In_Al near the a-Al2O3/a-In3GaZn2O8 interface, 5.3 Å into the amorphous Al2O3 from interface 1, at a site bonded to 5 O by HSE06 (remark: one site in one model; shallow levels aren't counted) => stable charge across the gap of amorphous In3GaZn2O8 0.00 e